Computed values

compound & space group & functional & interband ε_2 averaged over 800–2500 nm \\
\hline
hexagonal Zr2Se & P6_3/mmc & r2SCAN meta-GGA & 16 \\
monoclinic Ti4AsTe5 & C2/m & r2SCAN meta-GGA & 26 \\
Y2Ag5Al5 & Pmmm & r2SCAN meta-GGA & 19 \\
CrMnNi2 & I4/mmm & r2SCAN meta-GGA & 32 \\
SrNi2P & R-3m & r2SCAN meta-GGA & 9.3 \\
orthorhombic MoCoP2 & Pnma & r2SCAN meta-GGA & 23 \\
Zr3Rh4Ge2Si2 & Immm & r2SCAN meta-GGA & 25 \\
LaMnGa3 & I-4m2 & r2SCAN meta-GGA & 29 \\
HfPt2Zn & Pmmn & r2SCAN meta-GGA & 25 \\
tetragonal HfZr2TiN & P4/mmm & r2SCAN meta-GGA & 30 \\
trigonal Co2AlSi2 & P-3m1 & r2SCAN meta-GGA & 15 \\
Ti4Au2CN & P-3m1 & r2SCAN meta-GGA & 48 \\
monoclinic CoPtTe4 & P2/m & r2SCAN+rVV10 & 25 \\
HfNiGa4 & Cmcm & r2SCAN meta-GGA & 47 \\
CaAu11Ga & C2/m & r2SCAN meta-GGA & 46 \\
orthorhombic BaIn3Ga & Cmcm & r2SCAN meta-GGA & 30 \\